Q: What does rev-vdW-DF2 give for the reaction CH2NH2* → CHNH2* + H* on W(110)?
A: The C-H distance in the transition state (breaking bond) is 1.56 Å, the magnitude of the transition state's imaginary frequency (rigid slab) is 1065 cm-1, the net Bader charge on the adsorbate in the transition state is -0.71 e and the zero-point correction to the forward barrier is -0.12 eV.

Task: estimate the rev-vdW-DF2 result for CCHC(C)O* + O* -> CCC(C)O* + OH* on Mo (321).
Answer: C-H distance in the transition state (breaking bond) 1.51 Å, H-O distance in the transition state (forming bond) 1.13 Å, magnitude of the transition state's imaginary frequency (rigid slab) 1144 cm-1, net Bader charge on the adsorbate in the transition state -3.14 e and zero-point correction to the forward barrier -0.13 eV

Q: What does rev-vdW-DF2 give for H loss from cyclo[CH2CH2CH2CH2CH]* to the surface, giving cyclo[CH2CH2CH2CHCH]* + H*, on Ir(211)?
A: The C-H distance in the transition state (breaking bond) is 1.40 Å, the magnitude of the transition state's imaginary frequency (rigid slab) is 541 cm-1, the net Bader charge on the adsorbate in the transition state is 0.01 e and the zero-point correction to the forward barrier is -0.06 eV.

Task: estimate the rev-vdW-DF2 result for the reaction CCHO* + O* → CCO* + OH* on Ru(10-15).
Answer: C-H distance in the transition state (breaking bond) 1.55 Å, H-O distance in the transition state (forming bond) 1.17 Å, magnitude of the transition state's imaginary frequency (rigid slab) 1396 cm-1, net Bader charge on the adsorbate in the transition state -1.63 e and zero-point correction to the forward barrier -0.18 eV

Q: What does rev-vdW-DF2 give for the reaction CH3N(CH2)NH2* → CH3N(CH)NH2* + H* on Rh(111)?
A: The C-H distance in the transition state (breaking bond) is 1.55 Å, the magnitude of the transition state's imaginary frequency (rigid slab) is 856 cm-1, the net Bader charge on the adsorbate in the transition state is -0.03 e and the zero-point correction to the forward barrier is -0.16 eV.

Task: estimate the rev-vdW-DF2 result for the Ni(111) surface reaction CpH_ads → Cp_ads + H_ads.
Answer: C-H distance in the transition state (breaking bond) 1.42 Å, magnitude of the transition state's imaginary frequency (rigid slab) 848 cm-1, net Bader charge on the adsorbate in the transition state -0.32 e and zero-point correction to the forward barrier -0.14 eV

Q: What does rev-vdW-DF2 give for the CH3C(CH2)NC(CH3)NCCH2* → CH2C(CH2)NC(CH3)NCCH2* + H* step on the Ni-terminated δ-Ni2Si(100) slab (axes b < a < c)?
A: The C-H distance in the transition state (breaking bond) is 1.60 Å, the magnitude of the transition state's imaginary frequency (rigid slab) is 791 cm-1, the net Bader charge on the adsorbate in the transition state is -1.23 e and the zero-point correction to the forward barrier is -0.16 eV.

Task: estimate the rev-vdW-DF2 result for CHCNH2* → CCNH2* + H* on Ni/Si-terminated NiSi(111).
Answer: C-H distance in the transition state (breaking bond) 1.54 Å, magnitude of the transition state's imaginary frequency (rigid slab) 1383 cm-1, net Bader charge on the adsorbate in the transition state -1.65 e and zero-point correction to the forward barrier -0.18 eV

Task: estimate the rev-vdW-DF2 result for the elementary step C5H6* → C5H5* + H* on the Al/Sc-terminated (111) surface of Al3Sc.
Answer: C-H distance in the transition state (breaking bond) 1.44 Å, magnitude of the transition state's imaginary frequency (rigid slab) 877 cm-1, net Bader charge on the adsorbate in the transition state -1.41 e and zero-point correction to the forward barrier -0.17 eV

Task: estimate the rev-vdW-DF2 result for splitting of chemisorbed CH3 into adsorbed CH2 and a hydrogen adatom on Al-terminated Al3Ti(110).
Answer: C-H distance in the transition state (breaking bond) 1.68 Å, magnitude of the transition state's imaginary frequency (rigid slab) 880 cm-1, net Bader charge on the adsorbate in the transition state -1.71 e and zero-point correction to the forward barrier -0.19 eV